C14H10BrN3O3S (#2) by r2SCAN+rVV10 -> heat of formation -0.1 eV per atom